First-principles data

Task: estimate the HSE06 result for rhombohedral ordered SnS0.25Se0.5Te0.25 (R3m, #160).
Answer: calculated band gap 0.34 eV

Task: estimate the LDA result for tetragonal GeMgNa2Se4 (I-4, #82) (at 1 GPa) (remark: doubtful: it relaxed to a cell whose proportions differ from the given one's by over 8%).
Answer: calculated band gap 1.83 eV